Simulation summary

Pt2Pd4GeSi2 (Amm2, No. 38) was studied in PBEsol (remark: doubtful: it includes the strain energy of another functional's geometry), where its formation energy equals -0.6 eV atom⁻¹. AlGa3H12 (R-3m) was studied in PET-OMat-S (machine-learned potential), where its formation energy equals 0.2 eV atom⁻¹. Within PBEsol, Pb4SnS2Se3 (R-3m, No. 166) (remark: doubtful: it includes the strain energy of another functional's geometry) is found to have a formation energy of -0.5 eV atom⁻¹. NbSiC2 (P63mc, No. 186) was studied in PET-MAD-S 1.6 (machine-learned potential), where its formation energy equals 0.0 eV atom⁻¹. Within PBEsol, FeNiB (Fmmm, No. 69) is found to have a formation energy of -0.3 eV atom⁻¹. In2SeS (Cm) was studied in MACE-MPA-0+D3(BJ) (machine-learned potential), where its formation energy equals -0.6 eV atom⁻¹. A sheet of MoSeTe (Pnma, No. 62) (thickness 1 layer) was studied in LDA, where its formation energy equals -0.3 eV atom⁻¹. Ta3B4 (Immm, No. 71) was studied in PET-MAD-S 1.6 (machine-learned potential), where its formation energy equals -0.8 eV atom⁻¹. Within r2SCAN+D3(BJ), InGaS2 (P63mc, No. 186) is found to have a formation energy of -0.8 eV atom⁻¹. Within PET-OMat-S (machine-learned potential), In3AsP2 (Cc, No. 9) is found to have a formation energy of -0.2 eV atom⁻¹. MnFe2Co (P2/m, No. 10) was studied in r2SCAN (remark: doubtful: it includes the strain energy of another functional's geometry), where its formation energy equals 0.0 eV atom⁻¹. Within PBEsol, monoclinic NaOH (P21/m) is found to have a formation energy of -1.4 eV atom⁻¹. In the lab, NaOH (crystalline II) shows a formation enthalpy of -101.99 kcal/mol, or -1.4742 eV/atom (298 K).